| Crystal | Symmetry | System | Functional | Remark | Net moment [μB/atom] |
|---|---|---|---|---|---|
| Co6FeMn5 | Cmmm | - | r²SCAN | - | 2.10 |
| Ni2UAs2 | P4/nmm | (100) slab, 4.1 Å thick film | BEEF-vdW | - | 0.41 |
| MnAl4 | I4/m | (110) surface, 8.8 Å film | WC | - | 0.42 |
| Zn4CdMgO6 | - | (100) surface slab, thickness ≈ 13 Å, indexed as {001} in the underlying tetragonal cell, Ni substituted for the outermost Zn | HSE | - | 0.33 |
| Pu4S3OF4 | I-42m | - | r²SCAN | - | 1.67 |
| AlPt2Co3 | - | (110) surface slab, approximately 8 Å in thickness, {110}-oriented with respect to the parent tetragonal axes | r²SCAN | - | 0.98 |
| FeNi3 | P4/nmm | (100) slab, 7.3 Å thick film | GGA-PBEsol | - | 1.17 |
| TiMn2Se4 | Cm | (010) slab, 5.2 Å thick film | GGA-PBEsol | - | 0.93 |
| CuNi3 | P4/mmm | (110) slab, 7.0 Å thick film | r²SCAN | - | 0.52 |
| Al2Co3B2 | Cmmm | (100) slab, 7.3 Å thick film | GGA-PBEsol | - | 0.08 |
| Co6TaZrSc4 | I4/mmm | - | r²SCAN+rVV10 | - | 0.29 |
| Cu3Ni2Pt | P-6m2 | (11-20) slab, 5.2 Å thick film | HISS | doubtful | 0.32 |
| Ga2Nb2Ti | - | (100) surface slab, ~14 Å thick, indexed on the ordered crystal's axes, outermost Ga replaced by In | SCAN+rVV10 | - | 0.20 |
| FeRh2Al8 | Immm | (001) surface, 5.3 Å film | GGA-PBEsol | not the ground state; doubtful | 0.03 |
| Ni4Rh | I4/mmm | - | r²SCAN | - | 0.80 |
| ordered MnP0.25As0.75 | Pm | - | GGA-PBEsol | - | 0.76 |